Calculated properties

Q: What does SOGGA give for tetragonal TaRhAl2 (P4/mmm, #123)?
A: The DOS near E_F (about ±0.2 eV) is 0.324 states/eV per atom.

Q: What does GGA-PBEsol give for a (001)-cut slab of MgZrSb (slab thickness of about 7 Å, indexed in the ordered cell, Mg atoms nearest the surface replaced with Lu)?
A: The nearest-neighbor distance averaged over all atoms is 3.060 Å, the vertical height h between the lowest and highest atoms is 4.997 Å and the distance from a substituent to the closest unsubstituted atom of the slab is 3.064 Å.

Task: estimate the GGA-PBEsol result for the (110) face of cubic HfAu2Zn (Fm-3m, #225) (d_slab = 9.2 Å).
Answer: E_vac − E_F 4.67 eV

Q: What does GGA-PBEsol give for the (010) face of monoclinic NiCu4Al2 (Cm, #8) (d_slab = 5.4 Å)?
A: The E_vac − E_F is 4.47 eV.

Task: estimate the r²SCAN result for the (110) surface of Ti2InGa (P4/mmm) (8.1 Å film).
Answer: DOS near E_F (about ±0.2 eV) 0.991 states/eV per atom

Task: estimate the r²SCAN result for a V_Pb^{0} center (site 1 of 4) in rhombohedral Mg3Pb4S3Se4 (R3m, #160) (vs. pure elements, 42 atoms/cell).
Answer: formation enthalpy 1.91 eV

Task: estimate the HSE result for the (11-20) surface of LaMnSbO6 (P312) (5.1 Å film).
Answer: largest on-site spin moment 2.529 μ_B

Q: What does GGA-PBEsol give for the (100) face of tetragonal thallium monosulfide (I4/mcm, #140) (d_slab = 3.8 Å)?
A: The γ_surf is 0.22 J/m2.